Calculated properties

LaSF (lanthanum fluorosulfide) [P63/mmc]
functional: r2SCAN meta-GGA
ion-clamped dielectric constant: 5.21
lattice contribution to the static dielectric constant: 14.8
index of refraction (n): 2.28
double refraction: 0.050
sub-gap reflectivity R: 0.153
clamped-ion polarisability: 8.21 Å³ per formula unit
experiment: LaSF (tetragonal, PbFCl type, P4/nmm): refractive index = 2.06 (least principal value, immersion)

Ag2MnGeSe4 [Pmn21]
functional: r2SCAN+rVV10 and PBEsol+U
remark: signs depend on the cell's orientation
d15: 5.2 pC/N
d24: 12.7 pC/N
d31: 2.9 pC/N
d32: 4.3 pC/N
d33: -6.8 pC/N

BiFeSbO6 [P-3]
functional: r2SCAN+U
root-mean-square displacement of oxygen along the c axis at 298 K: 0.085 Å
298 K rms displacement ⟨u_⊥c²⟩^(1/2) of oxygen atoms: 0.076 Å

kermesite (antimony oxysulfide), at a temperature of 300 K
functional: r2SCAN+rVV10
median vg of heat-carrying phonons along the direction of lowest κ: 1.4 km s⁻¹
τ_median of heat carriers along the axis of smallest κ: 20 ps

La3Y13O24 [C2]
functional: r2SCAN meta-GGA
nb: 1.952
refractive index with the optical electric field at polar angle 47° from the z-axis and azimuthal angle 180° from the x-axis: 1.953
refractive index with the optical electric field at polar angle 43° from the z-axis and azimuthal angle 0° from the x-axis: 1.956

La3MoO7 [Pmn21]
functional: r2SCAN+U
closest Mo–O contact distance: 1.89 Å
closest La–O contact distance: 2.34 Å

LiAsF6·3H2O [P63mc]
functional: r2SCAN+rVV10
remark: without LO-TO splitting
ω_max(Γ): 3804 cm-1

Y11Nb3O24 [P1], hole transport
functional: r2SCAN + SOC
remark: The holes are so heavy that they may hop rather than move in bands, which the calculation assumes
peak relaxation-time-normalized power factor at room temperature: 5.9 ×10¹⁰ W/(m K² s)
peak relaxation-time-normalized power factor at 600 K: 6.0 ×10¹⁰ W/(m K² s)
peak relaxation-time-normalized power factor at 900 K: 5.7 ×10¹⁰ W/(m K² s)

CdSe (cadmium selenide) [Fm-3m], hole transport
functional: r2SCAN + SOC
remark: The undoped crystal's own electrons and holes change the coefficient by 10 μV/K or more up to 10²⁰ per cm³ at 300 K, up to 10²¹ at 600 K and up to 10²¹ at 900 K, and the second set's often at heavier doping and lower temperature too. Those values hang on the overlap, and on giving electrons and holes the same relaxation time. r2SCAN can close a real gap. HSE06 gives these bands a gap of 0.27 eV
Seebeck coefficient α for a doping density of 1e+18/cm³ at 600 K: 23 μV/K
Seebeck coefficient α for a doping density of 1e+19/cm³ at 600 K: 33 μV/K
Seebeck coefficient α for a doping density of 1e+20/cm³ at 600 K: 116 μV/K
Seebeck coefficient α for a doping density of 1e+21/cm³ at 600 K: 176 μV/K

CaCuIrO5 [P1]
functional: r2SCAN meta-GGA
remark: may be too low, without LO-TO splitting
highest lattice vibrational frequency: 729 cm-1

Co2(TeO3)F2 [Pnma]
functional: r2SCAN+U
rms displacement u_rms of Co along [100] at T = 298 K: 0.078 Å
Co rms displacement from equilibrium along b, ⟨u_b²⟩^(1/2), at 298 K: 0.077 Å
root-mean-square displacement of cobalt along the c axis at 298 K: 0.080 Å
rms displacement u_rms of Te along [100] at T = 298 K: 0.073 Å
Te rms displacement from equilibrium along b, ⟨u_b²⟩^(1/2), at 298 K: 0.070 Å
root-mean-square displacement of tellurium along the c axis at 298 K: 0.078 Å

K3PtH5 [P4/mbm], free carriers (electrons)
functional: HSE06 + SOC
Seebeck coefficient α for a doping density of 1e+18/cm³ at 900 K: -750 μV/K
Seebeck coefficient α for a doping density of 1e+19/cm³ at 900 K: -552 μV/K
Seebeck coefficient α for a doping density of 1e+20/cm³ at 900 K: -354 μV/K
Seebeck coefficient α for a doping density of 1e+21/cm³ at 900 K: -158 μV/K

Ba2YInS5 [Cmc21]
functional: r2SCAN and r2SCAN+rVV10
frequency of the highest polar LO mode: 359 cm-1

LaAgOS (lanthanum silver oxysulfide) [P4bm]
functional: r2SCAN meta-GGA
root-mean-square displacement of silver along the c axis at 298 K: 0.139 Å
298 K rms displacement ⟨u_⊥c²⟩^(1/2) of silver atoms: 0.165 Å
root-mean-square displacement of lanthanum along the c axis at 298 K: 0.085 Å
298 K rms displacement ⟨u_⊥c²⟩^(1/2) of lanthanum atoms: 0.077 Å
root-mean-square displacement of oxygen along the c axis at 298 K: 0.099 Å
298 K rms displacement ⟨u_⊥c²⟩^(1/2) of oxygen atoms: 0.081 Å

BeZnSi2P4 [I-4], at a temperature of 600 K
functional: r2SCAN meta-GGA
phonon frequency below which 50% of the heat is carried: 66 cm-1
phonon frequency below which 90% of the heat is carried: 172 cm-1

beta-lithium orthotantalate
functional: r2SCAN meta-GGA
Li phonon band center: 351 cm-1
Ta phonon band center: 180 cm-1
O phonon band center: 449 cm-1

Sr2Cu2ZrSe5 [C2/m], at a temperature of 300 K
functional: r2SCAN meta-GGA
κL along a: 0.85 W/(m·K)
lattice thermal conductivity along the b axis: 1.8 W/(m·K)
phonon thermal conductivity parallel to c: 0.68 W/(m·K)

fluor-topaz (Al2SiO4F2)
functional: r2SCAN meta-GGA
gravimetric heat capacity at constant volume (298 K): 0.775 J/(g K)

GaTeCl [Pnnm], at a temperature of 600 K
functional: r2SCAN+rVV10
phonon frequency below which 50% of the heat is carried: 34 cm-1
phonon frequency below which 90% of the heat is carried: 86 cm-1

ZnAlON [Pca21]
functional: HSE06 hybrid DFT
ion-clamped dielectric constant: 3.91
index of refraction (n): 1.98
double refraction: 0.021
sub-gap reflectivity R: 0.108
clamped-ion polarisability: 5.18 Å³ per formula unit

cementite-type Cr3C
functional: r2SCAN meta-GGA
formation enthalpy: 0.1 eV/atom

K2SnO2 [P212121]
functional: r2SCAN meta-GGA
Raman shift of the strongest line: 569 cm-1
strongest Raman peak area as % of total spectral area: 24
Raman scattering efficiency S of the strongest mode: 76 ×10⁻⁹ per cm per sr
Raman efficiency summed over all modes: 320 ×10⁻⁹ per cm per sr
average ion-clamped dielectric constant: 3.51

Sr4Mg3F14 [P-62m]
functional: r2SCAN meta-GGA
frequency of the highest polar LO mode: 580 cm-1

Ba3P6O6N8 [P-3], at a temperature of 600 K
functional: r2SCAN meta-GGA
κL along a: 2.9 W/(m·K)
lattice thermal conductivity along the b axis: 2.9 W/(m·K)
phonon thermal conductivity parallel to c: 1.6 W/(m·K)